Calculated properties

According to LDA, the (001) surface of Ni3Sn2Bi2 (space group C2/m) (5.2 Å film) has a DOS within ~0.2 eV of E_F of 0.652 states/eV per atom.
At the r²SCAN level, a cubic InN(110) slab (5.3-Å-thick slab) shows an E_vac − E_CBM of 4.52 eV. When InN (P63mc) is measured, the electron affinity is 5.8 eV (approximate value).
According to r²SCAN, a neutral missing Mo atom (v_Mo) (site 2 of 2) in TiMoN₂ (space group P3m1) (32-atom host supercell) has a DOS within ~0.4 eV of E_F of 0.493 states/eV per atom.
According to GGA-PBE, H substituting for O (next to 1 Ge and 2 Sn) in SnGeO4 (space group Cmmm) (1 in 16) has an a-axis length of 6.649 Å, a lattice constant b of 6.681 Å, a unit-cell parameter c of 3.093 Å, an average distance from the dopant site to its 3 nearest neighbors of 2.073 Å and a change in cell volume per atom of 2.619 %.
At the GGA-PBEsol level, Ge incorporated on the Al sublattice (Ge_Al) in fluorite-type PtAl₂ (space group Fm-3m) (substituted fraction x = 1/16) shows a ΔE_sub of 0.62 eV.
At the GGA-PBE level, a sheet of Ge4SeS3 shows an average nearest-neighbor distance ⟨d_NN⟩ of 2.440 Å, a thickness between the outermost atoms of 2.522 Å, an a-axis length of 7.540 Å, a lattice constant b of 8.689 Å, an average distance from Se to its 3 nearest neighbors of 2.600 Å and an average distance from S to its 3 nearest neighbors of 2.468 Å.
According to GGA-PBEsol, CuAl5 (space group Cmmm) (remark: without LO-TO splitting) has a highest Γ-point phonon frequency of 329 cm^-1.
At the GGA-PBE level, a (001) film of KO4Cl (about 7 Å thick, with S for the outermost O) shows an E_vac − E_CBM of 3.88 eV.
According to GGA-PBE, Pb substituting for Cu in SrCaCu2Sb2 (space group P-3m1) (1 in 8) has a DOS within ~0.4 eV of E_F of 0.203 states/eV per atom.
According to r²SCAN+D3(BJ), Ta incorporated on the Zr sublattice (Ta_Zr) (site 1 of 2) in HfZr₂S₂Se₂Te₂ (space group C2) (substituted fraction x = 1/6) has a ΔE_sub of 2.32 eV.
According to GGA-PBE, Sn₃Ge₅ (space group Amm2) has an a-axis length of 4.324 Å, a lattice constant b of 8.610 Å, a unit-cell parameter c of 12.29 Å, a ρ_calc of 5.223 g/cm3, an average nearest-neighbor distance ⟨d_NN⟩ of 2.596 Å and an average distance from Sn to its 4 nearest neighbors of 2.716 Å.
At the r²SCAN level, a CuPt-ordered InGaP₂(11-20) slab (6.0-Å-thick slab) shows an ionization energy of 5.51 eV.
At the WC level, LuScOs₄ (space group P6₃mc) (remark: doubtful: it includes the strain energy of another functional's geometry) shows an alloy formation enthalpy from the P63/mmc parent compounds LuOs₂ and ScOs₂ of 2.188 meV atom⁻¹.
At the B3LYP level, Sb incorporated on the S sublattice (Sb_S) (next to 3 Cr and 1 Cu) in CuAlCr₄S₈ (space group I-4m2) (substituted fraction x = 1/16) shows a theoretical max. energy gap near E_F of 0.861 eV, a theoretical energy of the lowest unoccupied state relative to the highest occupied state of 0.861 eV, a cell spin magnetic moment of 23 μB and a maximum spin magnetic moment on a single atom of 3.072 μB.
At the HSE06@PBE level, Si substituting for Sb in CdSbS2Br (space group C2/m) (25% Si) (remark: doubtful) shows a theoretical max. energy gap near E_F of 0.988 eV.
At the GGA-PBE level, a CdHgSe₂(11-20) slab (space group P3m1) (6.5-Å-thick slab) (remark: doubtful: it includes the strain energy of another functional's geometry) shows a surface energy of 0.25 J/m^2.